DFT results

| compound | case | functional | remark | ⁶⁷Zn quadrupole coupling constant (C_Q) [MHz] | EFG asymmetry parameter η |
|---|---|---|---|---|---|
| a-InGaZnO4 at a low density of 5.24 g/cm³ | Zn atom (bonded to 4 O; 2.59 Å from the defect) at interstitial H (charge +1; as a hydroxyl; nearest metals In at 2.6 Å, Zn at 2.6 Å, Ga at 2.7 Å, In at 2.8 Å and Zn at 2.8 Å) | r²SCAN | such values missed their lab check; a learned potential made the glass | 28.8 | 0.24 |